Computed values

With DFT (r2SCAN), we obtain for the TaOs3(10-13) surface (space group P6_3/mmc) a surface energy σ of 2.96 J m⁻².
With DFT (r2SCAN), we obtain for the Li2SbS3(100) surface (space group P-1) a surface energy σ of 0.27 J m⁻².
With DFT (r2SCAN), we obtain for the ZnGaAlS4(100) surface (space group I-4) a surface energy σ of 0.69 J m⁻².
With DFT (r2SCAN), we obtain for the KAg9Zn2(321) surface (space group I4_1/amd) a surface energy σ of 0.80 J m⁻².
Calculations on the beta-Zn2V2O7(110) surface with DFT (r2SCAN) yield a surface energy σ of 0.48 J m⁻².
Calculations on the TlSe-type InTe(321) surface with DFT (r2SCAN) yield a surface energy σ of 0.21 J m⁻².
Calculations on the CsGd2CuTe4(100) surface (space group C2/m) with DFT (r2SCAN) yield a surface energy σ of 0.37 J m⁻².
Calculations on the Sc2CuSi2(100) surface (space group P4/mbm) with DFT (r2SCAN) yield a surface energy σ of 1.60 J m⁻².
Calculations on the La2Ni4AlSi3(102) surface (space group P4mm) (no spin) with DFT (r2SCAN) yield a surface energy σ of 1.35 J m⁻².
Calculations on the Y4Zr3O12(20-1) surface (space group P-1) with DFT (r2SCAN) yield a surface energy σ of 1.19 J m⁻².
With DFT (r2SCAN), we obtain for the BaIn2(121) surface (space group Imma) a surface energy σ of 0.61 J m⁻².
With DFT (r2SCAN), we obtain for the (20-1) surface of Sr2Mg3H10 (space group C2/m) a surface energy σ of 0.62 J m⁻².